Simulation summary

reaction RhCp(CO)2* → RhCp(CO)* + CO* on Rh(211) precovered with 7.3 CO per nm², 1.78 nm² cell by rev-vdW-DF2 -> d(Rh–C) at the transition state for the bond being cleaved 2.52 Å, magnitude of the imaginary frequency at the transition state in the rigid-slab approximation 222 cm-1, net Bader charge on the adsorbate in the activated complex -0.21 e, ΔE_ZPE‡ for the forward reaction -0.02 eV